Formula & Symmetry & Case & Method & D(E) averaged from about 0.4 eV below to about 0.4 eV above EF [states/eV per atom] \\
\hline
Ta5Mo & P-3m1 & Mn substituting for Mo, 1 in 6 & PBEsol & 1.092 \\